DFT results

[GW (G0W0@PBE)] Li2TlAsI6 (space group #148), uniaxial strain ∥ [0001]: +2%, transverse dimensions constant: calculated band gap = 3.0 eV
[GGA-PBEsol] NbCu2 (space group #71): lowest optical phonon at the zone centre (negative if imaginary) = 126.1 cm⁻¹
[PET-OMAD-S (machine-learned potential)] Ti4BN3 (space group R-3m): formation energy = -1.6 eV per atom
[MACE-MPA-0 (machine-learned potential)] Ba2AgAuO4 (space group C2/m): formation energy = -1.6 eV per atom
[GGA-PBEsol] MgHg3S4 (space group P3m1): volume = 25 Å³ per atom
[rev-vdW-DF2] Mo4Pt (space group #166): density of states within about 0.2 eV of the Fermi level = 0.812 states/eV per atom
[SCAN] BaSe (space group #225), constrained to the PbSe lattice: calculated band gap = 1.7 eV; vs experimental value: unstrained BaSe (NaCl type, Fm-3m): band gap = 3.42 eV (single crystal, 2 K, indirect, X conduction band to Γ valence band)
[PET-OMat-S (machine-learned potential)] Ga4NP2Sb (space group #25): bulk modulus = 73 GPa